r2SCAN with HSE06 band edges gives a hydrogen-on-oxygen substitution (H_O) in quartz (SiO2) in P3221 (in the growth that favours it most, with chemical potentials relative to the elements of -0.71 eV for H and -4.53 eV for O) (remark: not checked against measurements) a formation energy at the VBM for charge state +1 of -1.71 eV, a formation energy at the VBM for charge state 0 of 3.21 eV, a formation energy at the VBM for charge state -1 of 8.57 eV and an E_form (EF at midgap) of 2.19 eV.
LAK ΔSCF on r2SCAN geometries gives a Ga atom (with a share of the trapped electrons; neighbours O at 1.92, 1.93 and 1.99 Å; nearest metal Zn at 2.52 Å; 1.44 Å from the defect) at an O vacancy (charge 0; the missing O was bonded to 1 In, 1 Ga and 1 Zn; nearest metals Ga at 1.4 Å, Zn at 1.6 Å, In at 2.4 Å, Ga at 3.1 Å and In at 3.4 Å) in a-In–Ga–Zn–O with cation ratio In:Ga:Zn = 1:3:2 (remark: not checked against measurements; a learned potential made the glass) a core-electron binding energy shift ΔCEBE of Ga 2p from the Ga mean in the defect-free film of -0.19 eV.
harmonic transition-state theory on RPBE//rev-vdW-DF2 gives cyclo[CH(CH3)CH2CH2CH2CH2]_ads → cyclo[C(CH3)CH2CH2CH2CH2]_ads + H_ads at the iridium (211) surface a log10 of the reverse rate constant in s⁻¹ at 300 °C, per site at unit coverages of 3.6 and a common logarithm of the reaction probability per molecule striking the surface from the gas at 300 °C of -12.0.
HSE06 + Boltzmann transport with a constant mean free path predicts that NiTaGe in Pnma (r2SCAN structure, axes b < a < c) (remark: the same calculation in r2SCAN missed its lab check; a component's sign depends on the scattering that is assumed) has an ordinary RH at 295 K (H ∥ a, low-field limit, negative if electron-like) of 2.81 ×10⁻¹⁰ m³/C, a 295 K ordinary Hall coeff. (low field, B along b, − for electrons, + for holes) of 3.74 ×10⁻¹⁰ m³/C, an ordinary weak-field Hall coefficient at 295 K with the field along the c axis (negative for electron-like carriers) of 1.65 ×10⁻¹⁰ m³/C and a low-field ordinary Hall constant at 295 K, averaged over field directions (positive if hole-like) of 2.73 ×10⁻¹⁰ m³/C.
HSE06 ΔSCF on r2SCAN+rVV10 geometries predicts that a Cl atom (in AlCl2; bonded to Al; one of 2 alike) of reacted AlMeCl2 (split into AlCl2 (on Si) and CH3 (on Si)) on clean (100) surface of silicon with p(2×2) ordering of buckled dimers (coverage 0.85 per nm²) (remark: its lab check passed, but had no case like this; other products may be lower) has a Cl 2p3/2 binding energy (referenced to the vacuum level of the adsorbate-free surface, calibrated to one measured line) of 204.56 eV.
DFT-LDA gives rs-AlN with 16.7 cation% Dy (stress-free, one quasi-random Al40Dy8N48 cell) (remark: not checked against measurements) an a of 4.204 Å.
r2SCAN meta-GGA predicts that platinum hopping between interstitial positions in WSi2 in I4/mmm has a Q_Bader(Pt), lowest-energy state of -3.07 e, a local magnetic moment on Pt in the most stable configuration of 0.0 Bohr magnetons, a ground-state relaxation volume of 27.9 Å³, a d_min(Pt-Si) in the lowest-energy configuration of 2.19 Å and a d_min(Pt-W) in the lowest-energy configuration of 2.67 Å.
rev-vdW-DF2 gives the reaction Co(CO)* → Co* + CO* on Si-terminated CoSi2(111) precovered with 2.7 Co per nm² (1.12 nm² cell) (remark: this method puts whole depositions too far uphill; the program warned about an electronic state) a reaction energy at infinite separation of the adsorbed species of -0.10 eV.
HSE06 on r2SCAN geometries predicts that an O atom (bonded to 1 Ga and 3 Zn at 1.84 to 2.11 Å) in a-In–Ga–Zn–O with cation ratio In:Ga:Zn = 1:3:6 (defect-free, quenched sample 4) (remark: such values missed their lab check; a learned potential made the glass) has an oxygen-17 quadrupolar coupling C_Q of -3.62 MHz.
LAK predicts that an O vacancy in a stack of orthorhombic Hf0.5Zr0.5O2 between TiN(111) electrodes (1.4 Å from the electrode's outer plane at interface 2, at a site bonded to 2 Hf + 3 Ti, 6.3×10¹³ per cm²) (remark: one site in one model; far spins add noise; not checked against measurements) has a formation energy with EF at the electrode Fermi level, relative to O2 molecules of 5.28 eV, a ΔE(O at this site → O interstitial inside the metal electrode), negative if downhill of 6.78 eV, a ΔE(O at this site + existing V_N in electrode → O on the N site), negative if downhill of 0.52 eV and a relocation energy of oxygen from this site to the nearest interface (negative if favorable) of -0.51 eV.
r2SCAN ΔSCF on r2SCAN+rVV10 geometries predicts that a Cl atom (bonded to Al and 2 Ru of the surface) of reacted SiH3Cl (split into SiH (on Ru), 2 × H (on Ru) and Cl (on Al and Ru)) on clean RuAl(110) (coverage 1.00 per nm²) (remark: its lab check passed, but had no case like this; other products may be lower) has an EB(Cl 2p3/2) (EF = 0, calibrated to one experimental line) of 198.86 eV.
r2SCAN+rVV10 predicts that the etch step *TiF2 + HF(g) → *TiF2-F + H (on 1 F) (HF splitting its H-F bond) on fluorinated anatase TiO2(101), with 5.2 terminal F and 5.2 bridging F per nm² (1.16 nm² cell) (remark: not checked against measurements; other bonds change too; the product isn't quite the equation's) has an energy of reaction (infinitely separated reactants to product) of -0.24 eV.
r2SCAN+rVV10 gives Sc-doped wurtzite GaN with Sc on 50% of cation sites ((0001) film at -2% biaxial strain, one quasi-random Ga24Sc24N48 cell) (remark: this method missed its lab check) an ε∞ perpendicular to c of 5.82 and an electronic contribution-only relative permittivity ε∞,33, 3 ∥ c of 6.04.
rev-vdW-DF2 predicts that the elementary step CH2NH2* → CH2* + NH2* on RhAl(110) with mixed Al/Rh termination (remark: this method missed its lab check) has an Ea from the adsorbed reactant of 1.20 eV.
PBEsol on r2SCAN+rVV10 geometries predicts that a freestanding ZrO2 membrane with (111) faces and 6 cation layers, derived from the monoclinic P21/c polymorph (bare) (remark: not checked against measurements) has a surface energy per unit area (mean of both faces) of 1.28 J m⁻², an E − E(bulk monoclinic P21/c) of 329.9 meV per cation and an unsigned vacuum potential jump ΔV_vac between opposite faces of 0.00 eV.
HISS gives a molybdenum-on-indium substitution (Mo_In) in bixbyite In2O3 in Ia-3 (on the In site with 6 O neighbours at a mean 2.19 Å, net spin 0 μB at charge +3 and 1 μB at charge +2) (remark: the host also self-traps holes; such values missed their lab check) a photoluminescence linewidth at 0 K for recombination of a valence-band hole with the defect in charge state +2 of 0.50 eV.
HSE06 on r2SCAN+rVV10 geometries predicts that a free-standing (111) film of 2 cation layers cut from cubic (fluorite, Fm-3m) CeO2 (bare) (remark: not checked against measurements; the k-mesh can miss a band edge) has an IP (average of both sides) of 7.16 eV, an electron affinity averaged over both surfaces of 3.73 eV and a calculated Eg (counting any surface states) of 3.43 eV.
ωB97M-V/SMD//B3LYP-D4 predicts that the second transition state in the aqueous cleavage of the Si-N bond of Si(SiH3)(NH2)2-NHSiH3 (a cluster model of silicon-rich nitride) by OH⁻ (3 further explicit waters, etchant at 1 mol/L, associative path; at this point: Si-N breaks and H transfer) has a Si-N WBO (bond to leaving group) of 0.44, a central Si atomic charge (IAO) of 1.40 e and a net atomic charge of the leaving N from IAO population analysis of -1.05 e.
r2SCAN on HSE06 geometries predicts that a hydrogen–vacancy defect pair (H_i–V_Ga) in ZnGaInO4 in P2/m (Ga and Zn ordered in rows, charge -1, spin 1/2, about C1 symmetry, nucleus: Ga with 5 O at 1.89 to 2.15 Å, 3.86 Å from the atom with the most spin) (remark: this charge is never the stable one; the isotropic part lacks core polarization; in a test radical the isotropic part was over 25% off the all-electron value) has an isotropic hf interaction constant a of ⁶⁹Ga of -16.0 MHz and an axial hyperfine coupling constant b of ⁶⁹Ga (with A∥ = a + 2b) of 1.47 MHz.
LAK on r2SCAN geometries gives a Zn atom (bonded to 4 O; to 5 O without the defect; 2.61 Å from the defect) at an O vacancy (charge 0; the missing O was bonded to 2 Ga and 2 Zn; nearest metals Ga at 1.4 Å, Ga at 1.6 Å, Zn at 2.1 Å, Zn at 2.6 Å and Ga at 3.4 Å) in a-GaZnO (Ga:Zn = 2:1) (remark: such values missed their lab check; a learned potential made the glass) a ⁶⁷Zn NMR quadrupolar coupling parameter C_Q of -28.6 MHz.
r2SCAN meta-GGA predicts that an O atom (bonded to 2 In and 1 Ga; 2.80 Å from the defect) at interstitial H (charge +1; as a hydroxyl; nearest metals Zn at 2.4 Å, Zn at 2.5 Å, Zn at 2.6 Å, In at 2.8 Å and In at 3.6 Å) in amorphous In-Ga-Zn oxide (In:Ga:Zn = 4:2:3) (remark: such values missed their lab check; a learned potential made the glass; includes a lasting rearrangement of the glass) has an oxygen-17 quadrupolar coupling C_Q of 5.60 MHz and a ηQ of 0.62.
RPBE predicts that Σ5 (210)[001] symmetric tilt grain boundary of Cu3Au-type Al3Sc with substitutional Zn on Sc sites (0.89 solute atoms per nm²) (remark: not checked against measurements) has an energy of segregation from the same kind of site in bulk Al3Sc to the most stable site (negative if bound) of -0.74 eV.
rev-vdW-DF2 predicts that the reaction Mo((CH3)3CN)2(N(CH3)2)2* + H* → Mo((CH3)3CN)2(N(CH3)2)* + HN(CH3)2* on Mo(110) precovered with 9.1 H per nm² (1.75 nm² cell) (remark: the barrier may be too low, as DFT didn't follow the whole path; DFT didn't follow the whole path) has a Mo-N bond length in the transition state (breaking bond) of 2.27 Å, a N–H distance in the transition state, forming bond of 1.36 Å, a magnitude of the TS imaginary frequency with the slab atoms held fixed of 1173 1/cm, a net atomic Bader charges summed over the adsorbate in the transition state of -1.35 e and a change in forward activation energy on including zero-point energy of -0.02 eV.
scalar-relativistic r2SCAN predicts that a pair of neutral Tc and Cd atoms in vacuum (lowest electronic state found, relative to the separate atoms) (remark: not checked against measurements) has an interatomic potential energy U(r) at r = 0.8 Å of 577.2 eV, an interatomic potential energy U(r) at r = 0.9 Å of 348.3 eV and an interatomic potential energy U(r) at r = 1 Å of 218.8 eV.